Calculated properties

When rhombohedral Ga2Zn2O5 (R3m, #160) is calculated with DFT (r2SCAN), the a-axis lattice thermal conductivity at 300 K (r2SCAN, phonon BTE) is 10.80 W/(m·K), the κ_ph(300 K) parallel to b from the Peierls–Boltzmann equation at the r²SCAN level is 10.80 W/(m·K), the r2SCAN BTE lattice thermal conductivity along c at 300 K is 9.18 W/(m·K), the MFP below which phonons contribute 50% of κ_lat at 300 K (r²SCAN, BTE) is 26.4 nm, the directionally averaged lattice thermal conductivity κ_l at 300 K for a monoisotopic composition (Peierls–Boltzmann equation, r2SCAN) is 10.48 W/(m·K) and the τ_4ph⁻¹/τ_tot⁻¹ for heat-carrying modes (r2SCAN-BTE, T = 300 K) is 7.0 %. When spinel Rh2MgO4 (Fd-3m, #227) is calculated with DFT (r2SCAN), the a-axis lattice thermal conductivity at 300 K (r2SCAN, phonon BTE) is 55.88 W/(m·K), the κ_ph(300 K) parallel to b from the Peierls–Boltzmann equation at the r²SCAN level is 55.88 W/(m·K), the r2SCAN BTE lattice thermal conductivity along c at 300 K is 55.88 W/(m·K), the MFP below which phonons contribute 50% of κ_lat at 300 K (r²SCAN, BTE) is 205.8 nm, the directionally averaged lattice thermal conductivity κ_l at 300 K for a monoisotopic composition (Peierls–Boltzmann equation, r2SCAN) is 56.18 W/(m·K) and the τ_4ph⁻¹/τ_tot⁻¹ for heat-carrying modes (r2SCAN-BTE, T = 300 K) is 3.0 %. We ran r2SCAN+rVV10 on trigonal CaAs2O6 (P-31m, #162) and found that its a-axis lattice thermal conductivity at 300 K (r2SCAN, phonon BTE) is 23.15 W/(m·K), its κ_ph(300 K) parallel to b from the Peierls–Boltzmann equation at the r²SCAN level is 23.15 W/(m·K), its r2SCAN BTE lattice thermal conductivity along c at 300 K is 8.82 W/(m·K), its MFP below which phonons contribute 50% of κ_lat at 300 K (r²SCAN, BTE) is 38.1 nm, its directionally averaged lattice thermal conductivity κ_l at 300 K for a monoisotopic composition (Peierls–Boltzmann equation, r2SCAN) is 18.53 W/(m·K) and its τ_4ph⁻¹/τ_tot⁻¹ for heat-carrying modes (r2SCAN-BTE, T = 300 K) is 3.0 %. We ran r2SCAN+rVV10 on monoclinic Al4P6S18 (C2, #5) and found that its a-axis lattice thermal conductivity at 300 K (r2SCAN, phonon BTE) is 7.91 W/(m·K), its κ_ph(300 K) parallel to b from the Peierls–Boltzmann equation at the r²SCAN level is 7.92 W/(m·K), its r2SCAN BTE lattice thermal conductivity along c at 300 K is 2.46 W/(m·K), its MFP below which phonons contribute 50% of κ_lat at 300 K (r²SCAN, BTE) is 78.6 nm, its directionally averaged lattice thermal conductivity κ_l at 300 K for a monoisotopic composition (Peierls–Boltzmann equation, r2SCAN) is 5.95 W/(m·K) and its τ_4ph⁻¹/τ_tot⁻¹ for heat-carrying modes (r2SCAN-BTE, T = 300 K) is 4.0 %. We ran r2SCAN+rVV10 on orthorhombic Zn2MgTe3 (Imm2, #44) and found that its a-axis lattice thermal conductivity at 300 K (r2SCAN, phonon BTE) is 14.38 W/(m·K), its κ_ph(300 K) parallel to b from the Peierls–Boltzmann equation at the r²SCAN level is 12.91 W/(m·K), its r2SCAN BTE lattice thermal conductivity along c at 300 K is 12.90 W/(m·K), its MFP below which phonons contribute 50% of κ_lat at 300 K (r²SCAN, BTE) is 378.0 nm, its directionally averaged lattice thermal conductivity κ_l at 300 K for a monoisotopic composition (Peierls–Boltzmann equation, r2SCAN) is 13.83 W/(m·K) and its τ_4ph⁻¹/τ_tot⁻¹ for heat-carrying modes (r2SCAN-BTE, T = 300 K) is 20.7 %. We ran DFT (r2SCAN) on orthorhombic Sn3Os2 (Pbcn, #60) and found that its a-axis lattice thermal conductivity at 300 K (r2SCAN, phonon BTE) is 2.03 W/(m·K), its κ_ph(300 K) parallel to b from the Peierls–Boltzmann equation at the r²SCAN level is 1.86 W/(m·K), its r2SCAN BTE lattice thermal conductivity along c at 300 K is 2.26 W/(m·K), its MFP below which phonons contribute 50% of κ_lat at 300 K (r²SCAN, BTE) is 44.2 nm, its directionally averaged lattice thermal conductivity κ_l at 300 K for a monoisotopic composition (Peierls–Boltzmann equation, r2SCAN) is 2.08 W/(m·K) and its τ_4ph⁻¹/τ_tot⁻¹ for heat-carrying modes (r2SCAN-BTE, T = 300 K) is 6.3 %. When pyrophanite (MnTiO3) (R-3) is calculated with DFT (r2SCAN) (remark: without scattering by spins), the a-axis lattice thermal conductivity at 300 K (r2SCAN, phonon BTE) is 8.21 W/(m·K), the κ_ph(300 K) parallel to b from the Peierls–Boltzmann equation at the r²SCAN level is 8.21 W/(m·K), the r2SCAN BTE lattice thermal conductivity along c at 300 K is 7.16 W/(m·K), the directionally averaged lattice thermal conductivity κ_l at 300 K for a monoisotopic composition (Peierls–Boltzmann equation, r2SCAN) is 7.87 W/(m·K) and the κ_L along the highest-κ direction at 300 K (r2SCAN, BTE) is 8.21 W/(m·K). We ran r2SCAN+rVV10 on tetragonal ordered BeTe0.75Se0.25 (P-4m2, #115) and found that its a-axis lattice thermal conductivity at 300 K (r2SCAN, phonon BTE) is 46.90 W/(m·K), its κ_ph(300 K) parallel to b from the Peierls–Boltzmann equation at the r²SCAN level is 46.90 W/(m·K), its r2SCAN BTE lattice thermal conductivity along c at 300 K is 33.13 W/(m·K), its MFP below which phonons contribute 50% of κ_lat at 300 K (r²SCAN, BTE) is 125.7 nm, its directionally averaged lattice thermal conductivity κ_l at 300 K for a monoisotopic composition (Peierls–Boltzmann equation, r2SCAN) is 59.70 W/(m·K) and its τ_4ph⁻¹/τ_tot⁻¹ for heat-carrying modes (r2SCAN-BTE, T = 300 K) is 6.8 %.